According to hybrid DFT (HSE06), Ti5CN4 (001) in #139 (slab thickness = 10.6 Å) has a density of states within about 0.2 eV of the Fermi level of 0.393 states/eV per atom. At the vdW-DF level, a neutral V vacancy in ZrTi2VN4 in F222 (32-atom cell) shows a density of states within about 0.4 eV of the Fermi level of 0.423 states/eV per atom, a spin polarisation near the Fermi level of -1.67 %, a net spin moment of the cell of 1.082 μB and a largest spin moment on one atom of 1.577 μB. At the DFT (PBEsol) level, neutral Al on the Co site in MoCo2Al in #225 (32-atom supercell, referenced to the pure elements) shows a formation energy of 0.83 eV. According to DFT-LDA, a slab model of the (0001) surface of Sc3Rh2 (t ≈ 11 Å, outermost Sc atoms replaced with Lu) has a density of states within about 0.2 eV of the Fermi level of 0.716 states/eV per atom. According to DFT (r2SCAN), BaVSn2F8 (010) in #2 (slab thickness = 5.5 Å) has a largest spin moment on one atom of 2.235 μB. According to DFT (r2SCAN), substitutional In on the Pd site in CaPd2Zn2 in #127 (substitution level 1/12) (remark: doubtful) has a substitution energy of 1.50 eV. According to DFT (r2SCAN), Ti4Nb4Mo7Pb in #71 (small pair separation) (remark: doubtful) has an interaction energy of the pair (negative for attraction) of -0.017 eV. At the DFT (r2SCAN) level, neutral O at an interstitial site in Fr2CuF6 in #225 (36-atom supercell, referenced to the pure elements) (remark: doubtful: the cells may differ in a second way, such as a distortion that only some of them made, so their differences needn't come from the stated change) shows a formation energy of 2.28 eV. At the DFT (PBEsol) level, Ba2CuZn in #194 (remark: without LO-TO splitting) shows a highest zone-center phonon of 154 cm⁻¹. According to hybrid DFT (HSE06), Eu2PBr (11-20) in #166 (slab thickness = 4.2 Å) has a largest spin moment on one atom of 6.916 μB. According to DFT (PBEsol), Co5Se8 in #216 has a lowest optical phonon at the zone centre (negative if imaginary) of 91.48 cm⁻¹. According to EAM (force field), Co3Pd2Ni3 in #156 has an elastic constant C44 of 46.58 GPa and a Poisson's ratio (Hill average) of 0.344.